DFT results

[HSE06] Sn₃SiGe₄C₈ in #42: mixing energy relative to SiGeC₂ and SnGeC₂ in the P4̄m2 structure = 7.547 meV per atom